Calculated properties

[r2SCAN] Li2ScPuSe4 [P2/m]: absolute value of the spin moment μ_S at the Pu site (SOC included) = 4.59 Bohr magnetons, net spin magnetisation including spin-orbit coupling = 4.85 μB per formula unit
[r2SCAN] Rb2AuF4 [P4/mmm]: absolute value of the spin moment μ_S at the Au site (SOC included) = 0.54 Bohr magnetons
[r²SCAN+rVV10] PaNI [R-3m]: absolute value of the spin moment μ_S at the Pa site (SOC included) = 0.41 Bohr magnetons
[r²SCAN+rVV10] SrLa3Sb3 [P213]: absolute value of the spin moment μ_S at the La site (SOC included) = 0.25 Bohr magnetons, net spin magnetisation including spin-orbit coupling = 1.85 μB per formula unit
[r²SCAN+rVV10] Cs2TcIBr5 [I4mm]: absolute value of the spin moment μ_S at the Tc site (SOC included) = 2.21 Bohr magnetons
[r²SCAN+rVV10] GaCrTe3 [Pnma]: absolute value of the spin moment μ_S at the Cr site (SOC included) = 3.18 Bohr magnetons, net spin magnetisation including spin-orbit coupling = 3.01 μB per formula unit
[r²SCAN+rVV10] Ca2Sc2Bi2S [I4/mmm]: absolute value of the spin moment μ_S at the Sc site (SOC included) = 0.25 Bohr magnetons, net spin magnetisation including spin-orbit coupling = 1.19 μB per formula unit
[r2SCAN] NiPd6Sb [C2/m]: absolute value of the spin moment μ_S at the Ni site (SOC included) = 1.20 Bohr magnetons, net spin magnetisation including spin-orbit coupling = 1.49 μB per formula unit